[DFT (LDA)] Sn2PbHgSeTe3 (Amm2): atomic volume = 28.9 Å3/atom